Simulation summary

According to r²SCAN on HSE06 geometries, B on Ga's site next to interstitial H in zinc-blende GaAs (space group F-43m) (charge 0, spin 1/2, about C3v symmetry, nucleus: As with 4 Ga at 2.44 to 2.46 Å, 3.74 Å from the atom with the most spin, mean of 3 alike) has an arsenic-75 quadrupolar coupling constant C_Q of -4.39 MHz and an atomic spin population (Voronoi partitioning) of 0.027 electrons.